First-principles data

compound; space group; system; functional; remark; surface energy [J/m2]
ordered Sn0.5Ge0.5O2; P2_1/c; (010) surface plane, 9.3 Å film; SevenNet-0+D3(BJ) (machine-learned potential); -; 1.2
ordered W0.6Mo0.4; C2/m; (001) surface plane, 10.0 Å film; rev-vdW-DF2; doubtful: it includes the strain energy of another functional's geometry; 3.7
OsSbS; P21/c; (001) surface, 11.6 Å film; DFT (PBE); doubtful: it includes the strain energy of another functional's geometry; 1.3
Ga3Al2As2Sb3; R3m; (11-20) surface, 6.4 Å film; DFT-LDA; doubtful: it includes the strain energy of another functional's geometry; 0.7
BaSeS3; P21/m; (001) surface, 20.4 Å film; DFT (PBEsol); -; 0.2
IrPtAl2; P4/mmm; (110) surface, 4.1 Å film; PET-OMAD-S (machine-learned potential); -; 2.0
Cd6SeTe5; P31m; (10-10) surface plane, 6.9 Å film; Stillinger-Weber (force field); -; 0.6
ordered GeS0.5Te0.5; Cm; (010) surface plane, 6.0 Å film; MACE-MPA-0 (machine-learned potential); -; 0.3
BrC2Y3; P-3m1; (11-20) surface plane, 5.4 Å film; DFT (PBE); doubtful: it includes the strain energy of another functional's geometry; 1.5
As2CaV2; P-3m1; (11-20) surface plane, 5.9 Å film; DFT (PBE); -; 1.0
AlNi2Ti; Fm-3m; (110) surface plane, 4.2 Å film; DFT (PBEsol); doubtful: it includes the strain energy of another functional's geometry; 2.1
As2GaIn2Sb; P3m1; (11-20) surface plane, 6.5 Å film; PET-OMat-S (machine-learned potential); -; 0.4
Al7Cu; Cmmm; (010) surface plane, 5.8 Å film; DFT (PBE); -; 0.9
Cu3Sn; P63/mmc; (0001) surface, 4.2 Å film; r²SCAN+SOC; doubtful: it includes the strain energy of another functional's geometry; 1.1
Ta3CN2; Amm2; (010) surface, 13.8 Å film; PET-MAD-S 1.6 (machine-learned potential); -; 3.1
RuFe2Ni; P4/mmm; (110) surface, 6.3 Å film; MACE-MPA-0 (machine-learned potential); -; 2.0
ordered Hf0.5Zr0.5N; P-6m2; (11-20) surface plane, 9.5 Å film; SevenNet-l3i5 (machine-learned potential); -; 2.0
Ge4Se3Sn2Te3; Cm; (010) surface plane, 18.8 Å film; rev-vdW-DF2; doubtful: it includes the strain energy of another functional's geometry; 0.4
ordered Ta0.5Nb0.5P; Pc; (010) surface plane, 14.1 Å film; DFT (PBEsol); -; 2.6
Fe3Co; Cmmm; (010) surface, 4.0 Å film; DFT (PBEsol); doubtful: it includes the strain energy of another functional's geometry; 2.7
ordered AlP0.25As0.75; Cm; (010) surface plane, 9.9 Å film; rSCAN; doubtful: it includes the strain energy of another functional's geometry; 0.8
ordered Sc0.75Al0.25N; R-3m; (11-20) surface plane, 4.7 Å film; PET-MAD-S 1.6 (machine-learned potential); -; 3.2
B2 MgSc; -; (110) surface plane, 15.1 Å film; r2SCAN meta-GGA; -; 1.2
ordered Sn0.5Ge0.25Si0.25O2; Cmm2; (100) surface plane, 9.6 Å film; MACE-MPA-0 (machine-learned potential); -; 1.0